Computed values

compound  space group  method  shear modulus (VRH average) [GPa]  E_VRH [GPa]  elastic stiffness constant C11 [GPa]  elastic stiffness constant C12 [GPa]  elastic stiffness constant C13 [GPa]  elastic stiffness constant C33 [GPa]
Pb3Sn3S4Se2  P3m1  DFT-PBEsol  32.09  81.33  99.10  30.06  45.61  83.38